Formula	Symmetry	Method	Result	measured
LaCuTiO4	Cmme, no. 67	r2SCAN	density 5.57 g/cm³; energy above competing phases 82 meV/atom; cohesive energy 6.29 eV/atom	-
Be2(BO3)Br	P3	r2SCAN+rVV10	density 2.68 g/cm³; energy above competing phases 39 meV/atom; cohesive energy 5.92 eV/atom	-
W2B	I4/mcm, no. 140	PBE	density 16.86 g/cm³; cohesive energy 7.94 eV/atom; states at Fermi level 0.60 per eV per atom	density = 17.09 g/cm³ (tetragonal, theoretical density)
Pd2In	P63/mmc	r2SCAN	density 10.89 g/cm³; cohesive energy 4.07 eV/atom; states at Fermi level 0.305 per eV per atom	-
CsMnSb2	I4/mmm, no. 139	PBE	density 5.13 g/cm³; energy above competing phases 96 meV/atom; cohesive energy 2.66 eV/atom; states at Fermi level 0.52 per eV per atom	-
TlCdICl2	C2/c, no. 15	r2SCAN+rVV10	density 5.75 g/cm³; cohesive energy 2.67 eV/atom	-
K2MnVO5	Ima2, no. 46	r2SCAN+U	density 3.29 g/cm³; energy above competing phases 167 meV/atom	-
CaBe2AsP	P-3m1, no. 164	r2SCAN	density 3.24 g/cm³; energy above competing phases 6 meV/atom; cohesive energy 3.99 eV/atom	-